Simulation summary

DFT-r2SCAN run on MgCu2SnOSe3 (space group Cm) (remark: doubtful: the gap is so narrow that the bands may be crossed or inverted) finished: theoretical minimum direct energy gap = 0.185 eV